First-principles data

bare Co(0001), surface Co atom (bonded to H and 9 Co, and to C of the adsorbate; level with the adsorbate-free surface's top heavy atom; one of 2 alike) beside intact adsorbed (benzene)(1,3-cyclohexadiene)ruthenium, coverage 1.19 per nm²; PBEsol ΔSCF on r2SCAN+rVV10 geometries (remark: its lab check passed, but had no case like this; partly dissociated, with a bond stretched by over 18%; about the mean of a spin-split line); core-level Co 2p3/2 binding-energy shift (relative to the substrate's own line) -0.11 eV
the gas-phase dissociation BCl2(hmds) → BCl2 + hmds, hmds: bis(trimethylsilyl)amido; r2SCAN-D4//ωB97X-D3(BJ) (remark: not checked against measurements); bond dissociation energy at 0 K 5.21 eV
solid Pd(C11H5F6N2)(acac) (C11H5F6N2 has SMILES FC(F)(F)c1cc(C(F)(F)F)c(-c2ccccn2)[n-]1), molecular crystal, space group P-1, 2 formula units per primitive cell; rev-vdW-DF2 (remark: this method missed its lab check on differences between like compounds; probably too high, as the crystal has no thermal expansion or disorder); sublimation entropy at 298 K and 1 bar 247 J/(mol K)
oxygen vacancy with incorporated selenium near the interface between amorphous Al2O3 and the amorphous InGaZnO4 beneath it, a-InGaZnO4 side of interface 1, d = 0.2 Å; HSE06 (remark: one site in one model; the passivant doesn't stay bonded at the defect; its depth differs with its charge); net spin moment (charge state +5) 1 μB; length of the Se atom's shortest bond, to O (charge state +5) 1.693 Å; intrinsic atomic orbital (IAO) charge of the Se atom (charge state +5) 1.32 e; largest Hirshfeld spin of one atom, on Se (charge state +5) 0.57 μB
V2AlC in P63/mmc, Cl trapped at a vacancy of V, Cl next to 3 V, one Al atom moved from its own site to a site of V; r2SCAN+rVV10 on rescaled r2SCAN geometries (remark: not checked against measurements); binding energy of interstitial Cl to the vacancy (positive if they attract, without zero-point energy) 3.62 eV; binding energy of interstitial Cl to the vacancy (positive if they attract, with zero-point energy from r2SCAN) 3.63 eV
gaseous N2H4, name: hydrazine; binary-encounter-Bethe (BEB) theory on G0W0 levels//ωB97X-D3(BJ) (remark: this method missed its lab check); peak total electron-impact ionization cross section 5.70 Å²
yttrium in place of an tantalum atom in amorphous Ta4N, averaged over the different sites; r2SCAN (remark: not checked against measurements; a learned potential made the glass; only 2 sites gave a value; sites were chosen for an easy hop of the host's atom); binding energy to a neighbouring Ta vacancy (positive if they attract) 0.93 eV
the reaction SiH3CH3* → SiH2CH3* + H* on Si-terminated Mo3Si(110) precovered with 7.4 CH3 per nm², 1.35 nm² cell; optB88-vdW//rev-vdW-DF2 (remark: the same calculation in rev-vdW-DF2 missed its lab check on clean surfaces' barriers; the layer rearranges into a higher form than its reference, and a lower one may exist; the layer has a lower arrangement that the search missed); activation barrier from the adsorbed reactant 0.25 eV
amorphous indium gallium zinc oxide with an atomic ratio of In:Ga:Zn = 1:1:2, O atom (bonded to 2 In, 1 Ga and 1 Zn; 2.99 Å from the defect) at an O vacancy with one H 3.1 Å away (charge -1; as H on metal; the missing O was bonded to 1 In, 1 Ga and 2 Zn; the metals nearest to the vacant site are In at 1.7 Å, In at 2.1 Å, Zn at 2.2 Å, Ga at 2.7 Å and Zn at 3.2 Å); r2SCAN (remark: such values missed their lab check; a learned potential made the glass; metals trap two of the electrons, and in HSE06 such forms are almost never as stable as charge +1; includes a lasting rearrangement of the glass); quadrupole coupling C_Q of ¹⁷O -2.73 MHz; field-gradient asymmetry η 0.52
monoclinic ZrO2 in P21/c, As on Zr's site, net spin 1 μB at charge 0 and 0 μB at charge -1; DD-r2SCAN (remark: one charge is never the lowest (negative U); such values missed their lab check); relaxation energy (charge 0, from the geometry of charge -1) 1.03 eV; Huang Rhys factor (charge 0, from the geometry of charge -1) 24; effective phonon energy (charge 0, along the 0/-1 configuration coordinate) 36 meV; relaxation energy (charge -1, from the geometry of charge 0) 1.40 eV; Huang Rhys factor (charge -1, from the geometry of charge 0) 34; effective phonon energy (charge -1, along the 0/-1 configuration coordinate) 37 meV
Ga-Zn-O in the amorphous phase (Ga:Zn at. ratio 2:1), O atom (of a hydroxyl; neighbours Ga at 2.00 Å (which has 5 O), Ga at 2.14 Å (5 O), Zn at 2.15 Å (4 O); H at 0.976 Å; 0.98 Å from the defect) at interstitial H (charge -1; as a hydroxyl; nearest metals Ga at 2.5 Å, Zn at 2.6 Å, Ga at 2.7 Å, Zn at 2.7 Å and Zn at 2.9 Å); HSE06 on r2SCAN geometries (remark: such values missed their lab check; a learned potential made the glass; metals trap two of the electrons; includes a lasting rearrangement of the glass); quadrupole coupling C_Q of ¹⁷O -5.79 MHz; field-gradient asymmetry η 0.46
tetragonal HfSiO4 in I4_1/amd, zinc interstitial migration, path: the lowest for long-range travel along one line, charge 0; PBEsol (remark: not checked against measurements); lowest principal value of the saddle's elastic dipole less the ground state's orientation average (positive if it expands the crystal) -14.3 eV; middle principal value of the saddle's elastic dipole less the ground state's orientation average (positive if it expands the crystal) 0.4 eV; highest principal value of the saddle's elastic dipole less the ground state's orientation average (positive if it expands the crystal) 1.6 eV
diamond-cubic Ge in Fd-3m, Cu on Ge's site, at the measured lattice, charge 0, spin 1/2, about Cs symmetry, nucleus: Ge with 4 Ge at 2.45 to 2.46 Å, 3.99 Å from the atom with the most spin, mean of 2 alike; HSE06 (remark: probably depends on the cell's size; sensitive to the k-mesh; rough, as it's sensitive to the k-mesh; the isotropic part lacks core polarization); principal ⁷³Ge hyperfine value (smallest in size) -1.50 MHz; principal ⁷³Ge hyperfine value (middle in size) -1.97 MHz; principal ⁷³Ge hyperfine value (largest in size) -9.33 MHz
(010)-oriented β-Ga2O3 with a hydroxylated surface (terminal OH: 5.8 × 10¹⁴ cm⁻², bridging OH: 5.8 × 10¹⁴ cm⁻²), adsorbed product of the step OH* + AcOH → OAc* + H2O, surface coverage 0.73 nm⁻²; r2SCAN on r2SCAN+rVV10 geometries (remark: the product may have lower forms); shift of the vacuum level by the adsorbate (relative to the adsorbate-free surface) -0.21 eV
gaseous BCl2(OEt), name: dichloro(ethoxy)borane; binary-encounter-Bethe (BEB) theory on G0W0 levels//ωB97X-D3(BJ) (remark: not checked against measurements); electron energy at the peak of the ionization cross section 76 eV
SiHCl3 adsorbed on Rh(100); rev-vdW-DF2 (remark: some starts fell apart, so it may be short-lived); shortest bond from adsorbate Cl to surface Rh 2.67 Å; longest Cl-Si bond length within the adsorbate 2.06 Å; Si-H bond length within the adsorbate 1.48 Å